Crystal & Space group & System & Theory & Remark & Integrated p spin density inside the atomic PAW sphere [electrons] \\
\hline
HfO2 & Pca21 & C on O's site, charge +3, spin 1/2, on the O site with 4 Hf at a mean 2.18 Å, about C1 symmetry, nucleus: O with 4 Hf at 2.11 to 2.33 Å, 2.71 Å from the atom with the most spin & HSE06 & the electron may be partly the host's own & 0.026 \\
low quartz (silica) & - & B–Cu defect pair ($\mathrm{B_{Si}}$–$\mathrm{Cu_{i}}$), charge -1, spin 1/2, about C2 symmetry, nucleus: O with 1 B at 1.51 Å, 1 Si at 1.61 Å and 1 Cu at 2.07 Å, 2.07 Å from the atom with the most spin, mean of 2 alike & HSE06 & this charge is never the stable one & 0.009 \\